Simulation summary

AuFeLa3 [C2/m, No. 12], (010)-oriented surface, 5.7 Å film / WC (remark: doubtful: it includes the strain energy of another functional's geometry) / γ_surf: 1.05 J m⁻²